Within rev-vdW-DF2, aluminum substituting for germanium (AlGe) in GeBi2Te4 (space group R-3m, no. 166) (sublattice concentration 1/4) is found to have a lattice constant a of 4.353 Å, a lattice constant c of 41.34 Å, a mean distance from the doped site to its 6 nearest neighbours of 2.938 Å and a change in volume per atom of -0.617 %. A 2D slab of VSe2 (space group P-3m1, no. 164) (1-layer-thick film) was studied in r²SCAN+rVV10, where its density of states within about 0.2 eV of the Fermi level equals 0.816 states/eV per atom. Mg2Zn3Cd3O8 (space group Pm) was studied in WC, where its volume equals 13.5 Å³/atom. Within r2SCAN meta-GGA, a (001) slab of CaAg (space group Cmcm, no. 63) (film thickness 18.3 Å) is found to have a work function of 3.05 eV. The (001) surface of galena (PbS) (space group Fm-3m) (5.9 Å film) was studied in HSE06@PBE, where its ionization potential equals 4.70 eV. In the lab, PbS (Fm-3m) shows an ionisation energy of 5 eV (photoemission threshold). YPtCd (space group I4mm, no. 107) was studied in DFT (PBEsol) (remark: without LO-TO splitting), where its highest zone-center phonon equals 206 cm-1. rutile VO2 (space group P42/mnm) was studied in PBE+D2, where its magnetic moment equals 0.33 μB/atom. A 2D slab of InSbSeSTe was studied in PET-MAD-S 1.6 (machine-learned potential), where its formation energy equals -0.42 eV/atom. Within DFT-LDA, a 2D slab of SnO2 is found to have a calculated widest gap near the Fermi level of 2.720 eV and a calculated gap between filled and empty levels of 2.720 eV. CoNiO4 (space group P2/m, no. 10) was studied in PBE+D3(BJ), where its volume equals 10.0 Å³/atom. Within r2SCAN meta-GGA, HfZrGe2O8 (space group P422, no. 89) (remark: doubtful) is found to have an electron effective mass of 1.54 m_e. tetragonal SrSnO3 was studied in DFT (PBE), where its formation energy equals -2.21 eV/atom. Indium substituting for zinc (InZn) in ZnCd3O4 (space group P-43m, no. 215) (sublattice concentration 1/4) was studied in r²SCAN+D4 (remark: doubtful: it includes the strain energy of another functional's geometry), where its substitution energy equals -0.47 eV. Within r2SCAN meta-GGA, vanadium substituting for titanium in TiPN3 (space group Amm2, no. 38) (sublattice concentration 1/6) is found to have a calculated widest gap near the Fermi level of 0.662 eV and a calculated gap between filled and empty levels of 0.662 eV. Neutral fluorine at an interstitial site (F_i) in Ga2SeS (space group P-6m2, no. 187) (32-atom supercell) was studied in PBE+D3 (remark: doubtful), where its net spin moment of the cell equals 0.075 μB and its largest spin moment on one atom equals 0.005 μB. A 2D slab of SnHgSeTe (space group R3m, no. 160) (1-layer-thick film) was studied in PBE+D3(BJ) (remark: doubtful), where its ionization potential equals 4.67 eV. YInAsBr3 (space group Pmmm) was studied in rSCAN (remark: doubtful: it includes the strain energy of another functional's geometry), where its energy of mixing from Y2AsBr3 and In2AsBr3 in the P4/mmm structure equals -10.95 meV/atom. L11 PtAg was studied in PET-MAD-S 1.6 (machine-learned potential), where its volume equals 16.1 Å³/atom. Within r²SCAN+rVV10, the (11-20) surface of ZnHgTe2 (space group R3m) (6.8 Å film) is found to have an electron affinity of 3.88 eV. Within HSE06@PBE, a (100) slab of SnSiO4 (space group I-4, no. 82) (film thickness 7.9 Å) is found to have a calculated band gap of 4.84 eV. Within DFT (PBE), a (100) slab of t-HfO2 (film thickness 8.9 Å) is found to have an ionization potential of 5.03 eV. A (111) slab of L12 CuNi3 (film thickness 4.0 Å) was studied in r2SCAN meta-GGA (remark: doubtful), where its magnetic moment equals 0.57 μB/atom. A (11-20) slab of TaWN2 (space group P-6m2, no. 187) (film thickness 7.2 Å) was studied in DFT (PBE), where its density of states within about 0.2 eV of the Fermi level equals 0.444 states/eV per atom. A 2D slab of Zn2PBr (space group R3m, no. 160) (number of layers: 4) was studied in PET-OMat-S+D3(BJ) (machine-learned potential), where its cleavage energy equals 0.31 J/m2.